Computed values

Within DFT (PBEsol), ThSi2-type yttrium disilicide is found to have a bulk modulus of 94 GPa.
Within PET-OMAD-S (machine-learned potential), tetragonal SiSn (I-4, #82) is found to have a bulk modulus of 58 GPa.
Within DFT (PBEsol), tetragonal Ag4NiSc5 (P4/mmm, #123) is found to have a bulk modulus of 97 GPa.
Ag2HfWO6 (Fm-3m) was studied in PET-OMat-S+D3(BJ) (machine-learned potential), where its bulk modulus equals 192 GPa.
Within DFT (PBEsol), tetragonal Zn5Zr4Hf (P4/mmm, #123) is found to have a bulk modulus of 120 GPa.
Within DFT (r2SCAN), tetragonal CuMgBa (P4/nmm, #129) (on the lattice of BaMgAu) is found to have a bulk modulus of 13 GPa.
Within rVV10, triclinic C20H8F2Mn2O8S2 (P-1, #2) is found to have a bulk modulus of 12 GPa.
TaNb3N4 (P21/m) was studied in SevenNet-l3i5 (machine-learned potential), where its bulk modulus equals 280 GPa.
Within hybrid DFT (HSE06), tetragonal CoMgGe (P4/nmm, #129) is found to have a bulk modulus of 101 GPa.
Within MACE-MPA-0 (machine-learned potential), CoNiAs (Pnma) is found to have a bulk modulus of 181 GPa.
tetragonal IrTi3 (P4/mmm, #123) was studied in DFT (r2SCAN), where its bulk modulus equals 176 GPa.
monoclinic Ti5VC6 (C2/m, #12) was studied in PET-MAD-S 1.6 (machine-learned potential), where its bulk modulus equals 247 GPa.
CeNiAs2 (P4/nmm) was studied in PET-OMat-S (machine-learned potential), where its bulk modulus equals 95 GPa.
trigonal Al4B2As5Sb (P3m1, #156) was studied in SevenNet-0 (machine-learned potential), where its bulk modulus equals 69 GPa.
orthorhombic In2NiIr2Nb3Mg (Amm2, #38) was studied in SevenNet-0 (machine-learned potential), where its bulk modulus equals 174 GPa.
Within MACE-MPA-0+D3(BJ) (machine-learned potential), Hf3PtS7Se (P3m1) is found to have a bulk modulus of 41 GPa.
CsKTl2Pb2 (P4mm) was studied in PET-MAD-S 1.6 (machine-learned potential), where its bulk modulus equals 13 GPa.
Within DFT (PBEsol), CdHgSSe (P3m1) is found to have a bulk modulus of 55 GPa.
Within DFT (r2SCAN), InSiO3 (P-31m) is found to have a bulk modulus of 133 GPa.
tetragonal Pb2SnSi13 (P-42m, #111) was studied in MACE-MPA-0 (machine-learned potential), where its bulk modulus equals 68 GPa.
Within MACE-MPA-0 (machine-learned potential), rhombohedral AuK4RbAs2 (R-3m, #166) is found to have a bulk modulus of 17 GPa.
Within MACE-MPA-0 (machine-learned potential), tetragonal IrHf (P4/mmm, #123) is found to have a bulk modulus of 176 GPa.
tetragonal cesium tetrafluoromanganate(II) (Cs2MnF4) (I4/mmm, #139) was studied in HISS (remark: not the ground state), where its bulk modulus equals 35 GPa.
Within DFT (PBEsol), cubic ruthenia (RuO2) (Pa-3, #205) is found to have a bulk modulus of 314 GPa. In the lab, it shows a bulk modulus of 399 GPa (cubic Pa-3).